1. chd* → cyclo[CH2CHCHCHCHCH]* + H* on the (0001) facet of Ru precovered with 7.9 CO per square nanometre, 1.02 nm² cell, chd: 1,3-cyclohexadiene: harmonic transition-state theory on r²SCAN+rVV10//rev-vdW-DF2 (remark: the same calculation in rev-vdW-DF2 missed its lab check on clean surfaces' barriers; any barrier to entering the layer is left out; may be too fast, as any rise to the separated fragments isn't counted) log10 of the unblocked reaction probability per gas-surface encounter at 300 °C (no blocking by the layer) 0.0
2. the reaction NH3* → NH2* + H* on Rh(211) precovered with 1.7 (EtCp) per nm², 1.78 nm² cell: harmonic transition-state theory on RPBE//rev-vdW-DF2 (remark: any barrier to entering the layer is left out) log10 of the unblocked reaction probability per gas-surface encounter at 300 °C (no blocking by the layer) -8.2
3. reaction MoHCp(CO)3* → MoCp(CO)3* + H* on Mo(110) precovered with 9.1 CO per nm², 1.75 nm² cell: harmonic transition-state theory on r²SCAN+rVV10//rev-vdW-DF2 (remark: the same calculation in rev-vdW-DF2 missed its lab check on clean surfaces' barriers; any barrier to entering the layer is left out; may be too fast, as any rise to the separated fragments isn't counted) log10 of the unblocked reaction probability per gas-surface encounter at 300 °C (no blocking by the layer) 0.0
4. Ir(211) surface step HCOOH(a) → CHOH(a) + O(a) (1.6 MeCp/nm² preadsorbed), 1.82 nm² cell: harmonic transition-state theory on RPBE//rev-vdW-DF2 (remark: any barrier to entering the layer is left out) log10 of the unblocked reaction probability per gas-surface encounter at 300 °C (no blocking by the layer) -6.8
5. MoSi2(112) surface reaction SiH3N(CH3)2* → SiH2N(CH3)2* + H* (tetragonal structure, Si-terminated slab, 16.9 at./nm² of preadsorbed Si), 1.24 nm² cell: harmonic transition-state theory on rev-vdW-DF2 (remark: this method missed its lab check on clean surfaces' barriers; the layer has a lower arrangement that the search missed; the surface itself rearranges; the layer rearranges into a lower form than its reference; may be too fast, as any rise to the separated fragments isn't counted) log10 of the reactive sticking coefficient at 300 °C -4.1